Calculated properties

| Crystal | Space group | Case | Functional | Remark | Result |
|---|---|---|---|---|---|
| Ba2Pt4InSn | P-3m1 | (10-10) surface, 8.0 Å film | HSE12 | - | calculated energy band gap 0.0 eV |
| (100)-oriented tricobalt boride surface | Pnma | 5.1 Å thick film | DFT (PBEsol) | - | net magnetic moment μ 0.9 μ_B/atom |
| full-Heusler Co2FeAl | - | titanium dopant on a cobalt site, substituted fraction x = 1/16 | DFT (PBEsol) | doubtful | average DOS within approximately ±0.4 eV of the Fermi level 0.521 states/eV per atom; spin polarization near the Fermi level -9.78 %; total spin magnetic moment of the cell 35.75 μ_B; maximum local spin moment 2.724 μ_B |
| FrNaH2 | P4/nmm | neutral hydrogen vacancy (4-fold site), 32-site supercell, all Δμ = 0 relative to the elemental phases | AM05 | doubtful: it includes the strain energy of another functional's geometry | E_f 0.8 eV |